Computed values

## KVMoO6 in Cc
HSE06 results
computed lowest direct bandgap: 3.84 eV